According to DFT-PBE, the thortveitite-type cadmium pyroarsenate(110) surface (16.7 Å film) has a γ_surf of 0.35 J/m².
According to DFT-PBEsol, the (11-20) surface plane of scandium hafnium silicide ScHfSi (P6₃/mmc) (9.3 Å film) has a γ_surf of 1.50 J/m².
At the SevenNet-0 (machine-learned potential) level, the (110) surface of rock-salt ZrN (Fm-3m) (9.6 Å film) shows a γ_surf of 2.06 J/m².
According to DFT-PBEsol, the (010) surface plane of Nb-Mo compound NbMo₅ (Cmmm) (8.9 Å film) has a γ_surf of 3.00 J/m².
According to PET-OMAD-S (machine-learned potential), the B1 potassium chloride(001) surface (6.2 Å film) has a γ_surf of 0.13 J/m². In the lab, it shows a surface energy of 0.11 J/m² ((001) face, extrapolated to 0 K, cleavage or contact angle).
At the DFT-PBE level, the (100) surface of ZrTi5N6 (C2/m) (19.5 Å film) shows a γ_surf of 1.51 J/m².
According to EAM (force field), the (100) surface plane of Ti-Mo compound TiMo (Cmmm) (7.9 Å film) has a γ_surf of 2.02 J/m².
According to DFT-r2SCAN, the (110) surface plane of Ta-Mo-Co compound TaMoCo₂ (Pmmm) (8.6 Å film) (remark: doubtful: it includes the strain energy of another functional's geometry) has a γ_surf of 2.73 J/m².
At the DFT-PBEsol level, the (010) surface of TlVO3 (Pbcm) (5.5 Å film) shows a γ_surf of 0.21 J/m².
According to DFT-PBEsol, the (001) surface plane of tin carbide (SnC) (Pnnm) (5.3 Å film) has a γ_surf of 0.84 J/m².
According to DFT-PBE, the B1 hafnium carbide(001) surface (7.0 Å film) has a γ_surf of 1.75 J/m². In experiments on HfC (phase not stated), the mean surface energy is 1.825 J/m² (1773 K, multiphase equilibrium).
According to PET-OMat-S (machine-learned potential), the RuGeS(100) surface (Pmn2₁) (4.5 Å film) has a γ_surf of 1.29 J/m².